First-principles data

Crystal & Symmetry & Functional & Result \\
\hline
Ac2AlTiO6 & I4/mmm & r2SCAN+U & energy above competing phases 6 meV/atom \\
cubic NiCaNaH6 & F-43m, No. 216 & DFT-r2SCAN & net magnetic moment 0.0 μB/atom \\
Ta9W5Rh2 & I4/mmm & DFT-PBE & volume 17 Å³/atom \\
Th7C5 & Immm & DFT-r2SCAN & volume 22 Å³/atom \\